{"compound": "half-Heusler lithium zinc arsenide", "method": "r²SCAN", "distance to the next valence band [eV]": 0.00}
{"compound": "TbPbRbCl6", "space_group": "P-31c, trigonal", "method": "r²SCAN+rVV10", "distance to the next valence band [eV]": 0.00}